amorphous phase of In-Ga-Zn-O with 3:2:1 cation stoichiometry, O atom (bonded to 3 In and 1 Ga; 2.72 Å from the defect) at an O vacancy (charge 0; the missing O was bonded to 2 In and 2 Ga; nearest metals In at 1.9 Å, Ga at 2.2 Å, In at 2.3 Å, Ga at 2.4 Å and In at 2.9 Å) by r2SCAN (remark: such values missed their lab check; a learned potential made the glass) -> nuclear quadrupole coupling constant C_Q of ¹⁷O 1.64 MHz, quadrupolar asymmetry 0.87
gaseous YH2(OH), name: dihydrido(hydroxo)yttrium by r2SCAN-D4//ωB97X-D3(BJ) (remark: not checked against measurements) -> VIE 8.57 eV, adiabatic IP (cation undergoes rearrangement) 6.89 eV, EA_v 0.57 eV, electron affinity (adiabatic) 0.78 eV, vertical detachment energy of the anion 0.86 eV
reaction Al(iPr-amd)(CH3)* → Al(iPr-amd)* + CH3* on Cu(111), iPr-amd: N,N'-diisopropylacetamidinate by harmonic transition-state theory on RPBE//rev-vdW-DF2 -> log10 of the forward rate constant in s⁻¹ at 200 °C 7.1, log10 of the forward rate constant in s⁻¹ at 300 °C 8.1, log10 of the forward rate constant in s⁻¹ at 400 °C 8.9, base-10 logarithm of the per-site reverse rate constant in s⁻¹ at 300 °C and unit coverages 10.9
amorphous Si3N4 with 4.3×10¹⁴ cm⁻² NH2 and 4.3×10¹⁴ cm⁻² NH, reaction Ru(tmm)(CO)3 → Ru(tmm)(CO)2* + CO (Ru(tmm)(CO)3 = tricarbonyl(trimethylenemethane)ruthenium) at a full inhibitor layer of CF3COOH (bound by CF3COOH + NH2* → C2O2F3* + NH3; 3.4 per nm²), less one molecule per cell,, 1.16 nm² surface unit cell, gas-phase pressure of 10 Pa by transition-state theory on optB88-vdW//r2SCAN+rVV10 (remark: not checked against measurements; an unconfirmed saddle; its edge-sharing tetrahedra may be unusually reactive; one patch of a glass that a learned potential made; the slab has a lower form; with estimated vibrations) -> Arrhenius activation energy of the reaction from the adsorbed state at 250 °C 1.78 eV, log10 of the forward rate constant from the adsorbed state (s⁻¹) at 250 °C -3.7, log10 kr (reverse reaction, kr in s⁻¹) at 250 °C 7.6, decadic logarithm of the reaction probability per incident molecule at 250 °C -13.5
hydroxylated monoclinic HfO2(-111) with 2.3 terminal and 2.3 bridging OH/nm², reaction O-Hf(C5H5)(NMe2)2* + O3 → O-Hf(C5H5)(NMe2)(NMeCH2-OOOH)* (oxidant's insertion; following O-H* + HfCp(NMe2)3 → O-Hf(C5H5)(NMe2)2* + HNMe2; the grafted Hf is bonded to two O of the surface), 1.31 nm² surface cell by transition-state theory on r2SCAN+rVV10 (remark: not checked against measurements; a barrierless path may exist; a higher saddle may lie on the way; one determinant describes ozone poorly) -> common logarithm of the barrier-crossing frequency per free site, in s⁻¹, from the gas at 1 Torr and 400 °C 3.9
HfZrO4 in P-1, Au on Hf's site, an ordered alloy by r2SCAN -> Bader charge on Au for defect charge state q = +1 1.72 e, Bader charge on Au for defect charge state q = -1 1.24 e, Bader charge on Au for defect charge state q = -2 0.93 e, Bader charge on Au for defect charge state q = -3 0.41 e
gas-phase dissociation SnMe(NH2)3 → SnMe(NH2)2 + NH2 by PBE0-D3(BJ)//ωB97X-D3(BJ) (remark: not checked against measurements) -> BDE at 0 K 3.02 eV
vacancy-compensated Be-doped ZrO2 (monoclinic, P21/c) with 9.38% Be on cation sites and 4.69% vacancies on O sites, fully relaxed Zr29Be3O61 supercell, one special quasi-random structure by HSE06 on r2SCAN+rVV10 geometries (remark: not checked against measurements; a more distorted form of the stress-free polar phase is lower) -> energy relative to the polar orthorhombic Pca2_1 phase -78.3 meV per formula unit
bare Ru(0001), reaction triazole → C2H2N3* + H* (by N-H scission; triazole = 1,2,4-triazole), 1.01 nm² cell by r2SCAN+rVV10 (remark: not checked against measurements) -> ΔE_rxn (separated reactants → adsorbed products) -2.45 eV
gas-phase dissociation Sb(iPr)Cl2 → Sb(iPr)Cl + Cl by ωB97M-V//ωB97X-D3(BJ) (remark: not checked against measurements) -> BDE at 0 K 3.47 eV
HF2⁻-induced Si–O scission of Si(NHSiH3)(OSiH3)(OH)-OSiH3 (SiON cluster model) in water, 3 extra explicit H2O, [etchant] = 1 M, associative pathway by ωB97M-V/SMD//B3LYP-D4 (remark: this method missed its lab check; the change with temperature is unreliable) -> Gibbs free energy barrier at 80 °C (largest rise from the reactants or any preceding minimum) 52.9 kJ mol⁻¹, common logarithm of the transition-state theory (TST) rate per bond per second in 1 molar etchant at 80 °C 5.0
reaction Ir(MeCp)(chd)* → Ir(cyclo[C(CH2)CHCHCHCH])(chd)* + H* on Ir(111) precovered with 3.7 NH per nm², 1.61 nm² cell, chd: 1,3-cyclohexadiene by harmonic transition-state theory on optB88-vdW//rev-vdW-DF2 (remark: the same calculation in rev-vdW-DF2 missed its lab check on clean surfaces' barriers; the search may have missed a lower arrangement of the layer; any barrier to entering the layer is left out; may be too fast, as any rise to the separated fragments isn't counted) -> log10 of the reactive sticking probability at 300 °C, assuming no blocking by the layer -5.7
3R-MoS2 in R3m, Y on Mo's site by HSE06 (remark: the carriers may be the host's own; not checked against measurements) -> transition level ε(1−/2−) measured from the VBM 0.66 eV, transition level ε(1−/2−) measured down from the CBM 0.68 eV
amorphous form of InGaZnO4, Zn atom (neighbours O at 1.97, 2.00 and 2.01 Å; H at 1.72 Å; nearest metal Zn at 2.77 Å; 1.72 Å from the defect) at interstitial H (charge -1; as H on metal; nearest metals Zn at 1.7 Å, Zn at 1.8 Å, Ga at 3.0 Å, Ga at 3.0 Å and Zn at 3.2 Å) by HSE06 ΔSCF on r2SCAN geometries (remark: not checked against measurements; a learned potential made the glass; usually not the lowest form at this charge; without the cell's charged background, about 0.2 eV higher per unit of positive charge) -> Zn 2p chemical shift in binding energy, referenced to the average of all Zn sites in the defect-free film -0.04 eV
reaction Mo(C2H5)Cp2Cl* → MoCp2Cl* + C2H5* on Mo(110) by r2SCAN+rVV10//rev-vdW-DF2 (remark: the same calculation in rev-vdW-DF2 missed its lab check; a lower path, on which other bonds change too, may exist) -> barrier height from the adsorbed reactant to the transition state 0.91 eV
free pair of neutral magnesium and lutetium atoms, b = 0 trajectory on the lowest electronic state found, as a function of relative translational energy by scalar-relativistic LDA (remark: not checked against measurements) -> minimum approach distance at an energy of 1000 eV 0.532 Å, minimum approach distance at an energy of 3000 eV 0.3673 Å